{"compound": "gas-phase reaction SiCl(NH2)3 → SiCl(NH2)2 + NH2", "method": "a collision-limit estimate on PBE0-D3(BJ)", "remark": "not checked against measurements", "log₁₀ of the upper-bound high-pressure-limit rate coefficient in s⁻¹ at 200 °C": -30.2, "log₁₀ of the upper-bound high-pressure-limit rate coefficient in s⁻¹ at 300 °C": -21.7, "log₁₀ of the upper-bound high-pressure-limit rate coefficient in s⁻¹ at 400 °C": -15.7}